First-principles data

TiSiC₂ [P4̄m2, No. 115]
functional: BEEF-vdW
calculated min. direct gap: 0.541 eV

Cd₂HgBe₂Se₅ [R3m, No. 160], on the lattice of Cd2HgBe2S5
functional: r2SCAN
calculated min. direct gap: 1.150 eV

ordered Cd₀.₂₅Hg₀.₇₅O [Pm, No. 6], +2% biaxial strain in the (010) plane
functional: HSE06+D3(BJ)
calculated min. direct gap: 2.167 eV
energy difference ΔE with respect to the unstrained lattice: 5.386 meV per atom
half-trace of the in-plane stress tensor (compression negative): 2.654 GPa

CaGa₂As₂O₇ [R32, No. 155]
functional: RS-DDH
calculated min. direct gap: 6.745 eV

ordered K₀.₅Na₀.₅BaBr₃ [R3, No. 146], +0.75% biaxial strain in the (0001) plane
functional: r2SCAN
calculated min. direct gap: 5.112 eV

ordered In₀.₈Ga₀.₂As₀.₂Sb₀.₈ [Imm2, No. 44], at 4.5 GPa
functional: r²SCAN+SOC
remark: doubtful: the gap is so narrow that the bands may be crossed or inverted
calculated min. direct gap: 0.076 eV

ScGaAlN₃ [P3̄m1, No. 164]
functional: PBEsol
calculated min. direct gap: 1.207 eV

Sc₂B₂O₄SeS [Cm, No. 8], on the lattice of Y2B2O4SeS
functional: PBEsol
calculated min. direct gap: 2.024 eV

ordered Ga₀.₅Al₀.₅As [P2₁/m, No. 11], on the lattice of GaAlP2
functional: HSE06
calculated min. direct gap: 0.748 eV

SnS [Cmc21], at 4 GPa
functional: PBE0
calculated min. direct gap: 1.710 eV
expt.: SnS (orthorhombic, Pnma) at ambient pressure: smallest direct gap 1.3 eV (approximate)

Ga4AlN5 [I-4]
functional: HSE06
calculated min. direct gap: 3.500 eV
expt.: Al0.2Ga0.8N (alloy, P63mc): optical gap 3.88 eV (film, n-type, on sapphire, from transmission cut-off near 320 nm, nominal composition, optical transmission)

ordered CaTiSn₀.₅Si₀.₅O₅ [C2, No. 5], +2.25% biaxial strain in the (010) plane
functional: DSH
calculated min. direct gap: 5.855 eV